Calculated properties

* TiI4 on N(CH3)2-covered C54 TiSi2(111) (Si-terminated, initially 3.7 N(CH3)2/nm²), 1.36 nm² cell: rev-vdW-DF2 (remark: this method missed its lab check on clean surfaces) ΔE_ads (negative for stable adsorption) -0.79 eV
* HCOOH adsorbed on Ru(0001) precovered with 1,5-cyclooctadiene at 1.3 molecules per nm², 1.59 nm² cell, cod: 1,5-cyclooctadiene: optB88-vdW//rev-vdW-DF2 (remark: the same calculation in rev-vdW-DF2 missed its lab check on clean surfaces) ΔE_ads (negative for stable adsorption) -0.76 eV
* cod adsorbed on Ir(100), cod: 1,5-cyclooctadiene: r2SCAN+rVV10//rev-vdW-DF2 (remark: the same calculation in rev-vdW-DF2 missed its lab check) ΔE_ads (negative for stable adsorption) -3.30 eV, reaction energy of formation from gaseous CH4 and gaseous H2 5.91 eV
* Si2H6 adsorbed on Ru/Si-terminated CsCl-type RuSi(110) precovered with 6.2 CO per nm², 0.97 nm² cell: rev-vdW-DF2 (remark: this method missed its lab check on clean surfaces; an adsorbate has partly split; an adsorbed state may be short-lived; it may split as it lands) ΔE_ads (negative for stable adsorption) -0.70 eV, adsorption energy penalty vs. the clean surface (positive = weaker binding) 2.14 eV
* RhCl(PF3)2 adsorbed on Rh(111) with an B precoverage of 23.5 nm⁻², 1.57 nm² cell: rev-vdW-DF2 (remark: this method missed its lab check on clean surfaces; the surface itself rearranges; a bond is so stretched that an adsorbate may be little more than its pieces; the layer rearranges into a higher form than its reference, and a lower one may exist; it may split as it lands; the layer has a lower arrangement that the search missed; the search may have missed a lower arrangement of the layer) ΔE_ads (negative for stable adsorption) -4.15 eV
* Mo(CO)6 adsorbed on aminated monoclinic HfO2(001), with 3.8 bridging NH2 and 3.8 bridging OH per nm², coverage 0.95 per nm², intact: rev-vdW-DF2//r2SCAN+rVV10 (remark: not checked against measurements; the surface is metastable, as it has a lower form) binding energy to the surface (negative if bound) -0.43 eV
* MoH2Cp2 adsorbed on Si-terminated tetragonal MoSi2(112) precovered with 6.1 Cl per nm², 1.65 nm² cell: r2SCAN+rVV10//rev-vdW-DF2 (remark: the same calculation in rev-vdW-DF2 missed its lab check on clean surfaces; the surface itself rearranges; includes a transfer of charge that depends on the cell, and is probably overstated; the search may have missed a lower arrangement of the layer; may include a further rebuilding of the surface) ΔE_ads (negative for stable adsorption) -1.03 eV
* CoCp2 adsorbed on bare Al(111), coverage 0.91 per nm², intact: rev-vdW-DF2 (remark: the same calculation in r2SCAN+rVV10 missed its lab check) binding energy to the surface (negative if bound) -0.81 eV
* acetic acid adsorbed on α-quartz SiO2(0001) with 9.7 F per nm², coverage 0.70 per nm², intact: rev-vdW-DF2//r2SCAN+rVV10 (remark: not checked against measurements) binding energy to the surface (negative if bound) -0.33 eV
* Br/Al3Ta(110) (adatom, Al-terminated surface, preadsorbed Ta at 17.9 nm⁻²), 1.4 nm² cell: rev-vdW-DF2 (remark: this method missed its lab check on clean surfaces) ΔE_ads (negative for stable adsorption) -4.71 eV, adsorption energy penalty vs. the clean surface (positive = weaker binding) -1.29 eV
* H2/GaN(0001) with OH and H2O on the top-layer Ga atoms in a 3:1 ratio, coverage 0.95 per nm², intact: r2SCAN+rVV10 (remark: not checked against measurements; the slab has an unscreened polarization field; the surface is metastable, as it has a lower form) binding energy to the surface (negative if bound) -0.07 eV
* AlI3 adsorbed on Al/Ni-terminated NiAl(110) precovered with 3.0 Me-amd per nm², 1.64 nm² cell, Me-amd: N,N'-dimethylacetamidinate: rev-vdW-DF2 (remark: this method missed its lab check on clean surfaces; a pose with a barely broken bond is lower; an adsorbed state may be short-lived; it may split as it lands) ΔE_ads (negative for stable adsorption) -0.55 eV
* NbCl5 adsorbate on Si-terminated NbSi2(10-12) bearing 7.8 Cl atoms nm⁻², 1.53 nm² cell: RPBE//rev-vdW-DF2 (remark: the same calculation in rev-vdW-DF2 missed its lab check on clean surfaces; the surface itself rearranges; the layer has a lower arrangement that the search missed) ΔE_ads (negative for stable adsorption) 0.30 eV
* chd adsorbed on Mo(110) precovered with 10.7 F per nm², 1.12 nm² cell, chd: 1,3-cyclohexadiene: optB88-vdW//rev-vdW-DF2 (remark: the same calculation in rev-vdW-DF2 missed its lab check on clean surfaces; the layer rearranges into a higher form than its reference, and a lower one may exist; the layer has a lower arrangement that the search missed) ΔE_ads (negative for stable adsorption) -2.05 eV, adsorption energy penalty vs. the clean surface (positive = weaker binding) 0.39 eV
* adsorbed SiH3N(CH3)2 on the silicon-terminated (111) surface of CoSi2 already bearing 3.6 CO per square nanometer, 1.12 nm² cell: r2SCAN+rVV10//rev-vdW-DF2 (remark: the same calculation in rev-vdW-DF2 missed its lab check on clean surfaces) ΔE_ads (negative for stable adsorption) -1.07 eV, adsorption energy penalty vs. the clean surface (positive = weaker binding) 0.07 eV
* CoCp2 adsorbed on hydroxylated bixbyite In2O3(111), with 3.4 bridging OH per nm², coverage 0.56 per nm², intact: RPBE-D3//r2SCAN+rVV10 (remark: not checked against measurements; the gap nearly closes, so it's sensitive to the cell and method) binding energy to the surface (negative if bound) -1.12 eV
* CF2 adsorption on fluorinated rutile-phase GeO2(110) (5.6 F_t and 5.6 F_br per nm²), coverage 0.93 per nm², intact: HSE06-D3//r2SCAN+rVV10 (remark: not checked against measurements; depends on the slab's thickness; at best metastable, as a reacted form is lower in r2SCAN+rVV10) binding energy to the surface (negative if bound) -0.21 eV
* SiH(NMe2)3 adsorbed on Si(111), with one Cl on each top Si atom, coverage 0.87 per nm², intact: RPBE-D3//r2SCAN+rVV10 (remark: not checked against measurements; the gap nearly closes, so it's sensitive to the cell and method) binding energy to the surface (negative if bound) -0.45 eV
* W(CH3)6 adsorbed on the Cl-precovered (6.4 nm⁻²), Si-terminated (112) surface of tetragonal WSi2, 1.24 nm² cell: RPBE//rev-vdW-DF2 (remark: the same calculation in rev-vdW-DF2 missed its lab check on clean surfaces; the surface itself rearranges; an adsorbed state may be short-lived; only a state on top of the layer, and a chemisorbed one may have been missed; the layer has a lower arrangement that the search missed; may include a further rebuilding of the surface) ΔE_ads (negative for stable adsorption) 0.28 eV
* Si2Cl6 adsorbed on Co/Si-terminated CoSi(100) precovered with 20.5 Co per nm², 1.17 nm² cell: rev-vdW-DF2 (remark: this method missed its lab check on clean surfaces; it may split as it lands) ΔE_ads (negative for stable adsorption) -0.93 eV
* SiH4 adsorbed on Si-terminated PtSi(011) (axes b < a < c) precovered with 3.8 CH2CHCH2 per nm², 1.58 nm² cell: rev-vdW-DF2 (remark: this method missed its lab check on clean surfaces) ΔE_ads (negative for stable adsorption) -0.27 eV, adsorption energy penalty vs. the clean surface (positive = weaker binding) -0.06 eV
* MeOH adsorbed on fluorinated bixbyite Y2O3(111), with 9.3 F per nm², coverage 0.52 per nm², intact: HSE06-D3//r2SCAN+rVV10 (remark: not checked against measurements; one of several forms of this termination) binding energy to the surface (negative if bound) -0.90 eV
* RuCp2 adsorbed on AlN(0001), with three F for every four top Al atoms, coverage 1.00 per nm², intact: HSE06-D3//r2SCAN+rVV10 (remark: not checked against measurements; the slab has an unscreened polarization field; a bond of the surface opens) binding energy to the surface (negative if bound) -2.09 eV
* NO on a Ge(100)-(2×1) slab whose dimer atoms each carry one Cl, coverage 0.78 per nm², intact: rev-vdW-DF2//r2SCAN+rVV10 (remark: not checked against measurements; at best metastable, as a reacted form is lower in r2SCAN+rVV10) binding energy to the surface (negative if bound) -0.12 eV
* AlH2Cl on η2-CuAl(001), Al/Cu termination, axes chosen so that b < c < a: r2SCAN+rVV10//rev-vdW-DF2 (remark: the same calculation in rev-vdW-DF2 missed its lab check) ΔE_ads (negative for stable adsorption) -2.35 eV, ΔEf (vs. Al(s), HCl(g), H2(g)) -2.45 eV
* EtSH adsorbed on zinc-blende ZnS(110), with one H2S for each top Zn, a third of them split into SH and H, coverage 0.82 per nm², intact: RPBE-D3//r2SCAN+rVV10 (remark: not checked against measurements; at best metastable, as a reacted form is lower in r2SCAN+rVV10) binding energy to the surface (negative if bound) -0.37 eV
* Al(C2H5)3 adsorbed on Al-terminated Al3Ti(110) precovered with 2.9 CH3CH(CH3)O per nm², 1.4 nm² cell: r2SCAN+rVV10//rev-vdW-DF2 (remark: the same calculation in rev-vdW-DF2 missed its lab check on clean surfaces; an adsorbed state may be short-lived) ΔE_ads (negative for stable adsorption) -1.03 eV
* aniline adsorbed on β-Si3N4(10-10) with 4.5 NH2 and 4.5 NH per nm², coverage 0.76 per nm², intact: HSE06-D3//r2SCAN+rVV10 (remark: not checked against measurements) binding energy to the surface (negative if bound) -0.96 eV
* acetylacetone (enol) adsorbed on hydroxylated α-Al2O3(1-102), with 4.1 terminal OH and 4.1 bridging OH per nm², coverage 0.82 per nm², intact: r2SCAN+rVV10 (remark: not checked against measurements; at best metastable, as a reacted form is lower in r2SCAN+rVV10) binding energy to the surface (negative if bound) -1.79 eV
* SiH2Cl2 adsorbed on Si-terminated IrSi(011) (axes b < a < c) precovered with 4.4 PF3 per nm², 1.57 nm² cell: RPBE//rev-vdW-DF2 (remark: the same calculation in rev-vdW-DF2 missed its lab check on clean surfaces) ΔE_ads (negative for stable adsorption) 0.19 eV
* SiH3(NMe2) adsorbed on hydroxylated monoclinic ZrO2(-111), with 2.3 terminal OH, 2.3 bridging OH and 2.3 H2O per nm², coverage 0.75 per nm², intact: ωB97M-V//r2SCAN+rVV10 (remark: not checked against measurements) binding energy to the surface (negative if bound) -1.06 eV
* SiH3Cl adsorbate on Si-terminated Mo3Si(110) bearing 17.7 Mo atoms nm⁻², 1.35 nm² cell: RPBE//rev-vdW-DF2 (remark: the same calculation in rev-vdW-DF2 missed its lab check on clean surfaces; an adsorbed state may be short-lived; it may split as it lands) ΔE_ads (negative for stable adsorption) -0.24 eV